DFT results

| Compound | Space group | System | Functional | Remark | Result |
|---|---|---|---|---|---|
| Co2NiCuAl4 | P4mm | Mn substituting for Ni, 1 in 4 | DFT-r2SCAN | doubtful | density of states within about 0.4 eV of the Fermi energy 0.311 states/eV per atom; spin polarisation in the vicinity of the Fermi level 12.39 %; total spin magnetic moment of the cell 2.259 Bohr magnetons; largest local magnetic moment (spin contribution) 0.813 Bohr magnetons |
| NbRh$_{2}$Al$_{3}$(110) slab | P4/mmm, No. 123 | film 10.4 angstroms in thickness | DFT-HSE06 | - | calculated bandgap energy 0.00 eV |
| Ga$_{4}$Al$_{3}$As$_{7}$ | Imm2, No. 44 | neutral antisite aluminum on the gallium sublattice (site 1 of 4), 28 atoms per supercell, pure elements as reference | DFT-PBEsol | - | energy of formation -0.25 eV |
| CuZnAs | F$\bar{4}$3m, No. 216 | - | DFT-PBEsol | - | formation energy from the elements -0.04 eV per atom |
| K2Mg2Si2O7 | P-31m | (10-10) surface, 4.4 Å film | sX-LDA | - | valence band maximum below the vacuum level 5.40 eV |
| SrPdP | P6$_{3}$/mmc, No. 194 | - | DFT-HSE06 | - | calculated bandgap energy 0.00 eV |
| La$_{2}$Ni$_{3}$Si$_{2}$(001) slab | C2/m, No. 12 | film 11.9 angstroms in thickness | HISS+SOC | - | vacuum work function 3.62 eV |
| Ga4AlSb5 | Cm | neutral Ga vacancy (site 3 of 4), 30-atom cell, from the pure elements | PET-OMat-S (machine-learned potential) | - | energy of formation 1.98 eV |
| Ti$_{5}$Mo$_{3}$N$_{4}$ | Pmm2, No. 25 | neutral titanium interstitial, 24-site supercell | DFT-HSE06 | - | density of states within about 0.4 eV of the Fermi energy 0.420 states/eV per atom |
| Y2IrNi | Amm2 | (010) surface, 7.7 Å film | DFT-HSE06 | doubtful: it includes the strain energy of another functional's geometry | γ$_{surf}$ 1.36 J m⁻² |
| Pd$_{9}$Ni$_{2}$Te | P4/mmm, No. 123 | platinum-on-palladium substitution (site 2 of 4), substitution level 1/18 | DFT-PBEsol | - | substitution energy E$_{sub}$ -0.21 eV |
| CaIn2Ge2 | P-3m1 | (11-20) surface, 6.6 Å film | PET-OMat-S (machine-learned potential) | - | γ$_{surf}$ 0.56 J m⁻² |
| Mg$_{8}$AuAl$_{2}$(001) slab | Immm, No. 71 | film 21.4 angstroms in thickness | rev-vdW-DF2 | - | vacuum work function 4.04 eV |
| Cu2SiSeTe2 | Cmc21 | - | DFT-r2SCAN | - | formation energy from the elements -0.16 eV per atom |
| Ni$_{9}$Ge$_{2}$As | P4/mmm, No. 123 | neutral antisite germanium on the nickel sublattice (site 4 of 4), 48 atoms per supercell, pure elements as reference | MACE-MPA-0 (machine-learned potential) | - | energy of formation 0.69 eV |
| Cu2GeSe3 | P31m | Si substituting for Ge, 1 in 6 | rMS-RPBEl | - | density of states within about 0.4 eV of the Fermi energy 0.423 states/eV per atom |
| Sc$_{2}$Al$_{3}$N$_{5}$ | Imm2, No. 44 | neutral nitrogen vacancy (next to 3 Al and 1 Sc), 50 atoms per supercell, pure elements as reference | DFT-PBEsol | - | energy of formation 4.45 eV |
| PtPd2Au | R-3m | (10-10) surface, 8.0 Å film | DFT-r2SCAN | - | vacuum work function 5.22 eV |
| Mg$_{3}$MoN$_{3}$(001) slab | Cmcm, No. 63 | film 6.7 angstroms in thickness | DFT-PBEsol | - | density of states within about 0.2 eV of the Fermi energy 0.275 states/eV per atom |
| Ba$_{2}$Ag$_{2}$AsSb | P$\bar{6}$m2, No. 187 | - | PET-MAD-S 1.6+D3(BJ) (machine-learned potential) | without LO-TO splitting | highest optical phonon frequency at Γ 169 1/cm |
| Zr$_{3}$O | R$\bar{3}$c, No. 167 | bismuth-on-zirconium substitution, substitution level 1/24 | DFT-PBEsol | - | substitution energy E$_{sub}$ 1.08 eV |
| SrCuMnSe$_{3}$(110) slab | Cmcm, No. 63 | film 7.5 angstroms in thickness | DFT-PBEsol | - | γ$_{surf}$ 0.46 J m⁻² |
| La$_{2}$Rh$_{2}$In | Cmce, No. 64 | - | DFT-r2SCAN | - | density of states within about 0.4 eV of the Fermi energy 0.716 states/eV per atom |
| Sr2CuB2O6 | P21/c | neutral O vacancy (site 2 of 3), 44-atom cell, from the pure elements | DFT-HSE06 | doubtful: it includes the strain energy of another functional's geometry | energy of formation 4.76 eV |
| La$_{5}$In$_{3}$ | C2/c, No. 15 | neutral antisite lanthanum on the indium sublattice (next to 2 In and 8 La), 32-atom host supercell, La-rich regime | DFT-PBEsol | - | energy of formation -0.10 eV |
| Mg$_{2}$AuAg | P4/mmm, No. 123 | cadmium-on-magnesium substitution, substitution level 1/16 | BLYP | - | density of states within about 0.4 eV of the Fermi energy 0.276 states/eV per atom |
| InGa$_{2}$Te$_{3}$ | C2/m, No. 12 | - | OFR2 | - | m$_{e}$* 0.25 m₀ |
| In$_{3}$AsS$_{3}$(010) slab | Cm, No. 8 | film 4.0 angstroms in thickness | DFT-r2SCAN | - | γ$_{surf}$ 0.33 J m⁻² |
| SrAl$_{2}$Se$_{2}$Te$_{2}$ | Cccm, No. 66 | neutral strontium vacancy, 28-site supercell | DFT-HSE06 | doubtful: the moment doesn't fit the electron count, so bands are partly filled on this k-mesh | calculated largest gap near E$_{F}$ 2.426 eV; calculated E$_{LUMO}$ − E$_{HOMO}$ 0.000 eV; total spin magnetic moment of the cell 1 Bohr magnetons; largest local magnetic moment (spin contribution) 0.208 Bohr magnetons |
| Sr2ZnNAs | P21/m | - | DFT-HSE06 | - | formation energy from the elements -0.88 eV per atom |
| Pt$_{2}$Ag$_{3}$(101) slab | I4/mmm, No. 139 | film 5.5 angstroms in thickness | DFT-r2SCAN | - | vacuum work function 4.73 eV |
| Sc$_{5}$Rh$_{2}$Au | Fmmm, No. 69 | - | DFT-r2SCAN | - | lattice parameter a 10.01 Å; cell parameter along the b axis 10.01 Å; c lattice constant 12.67 Å |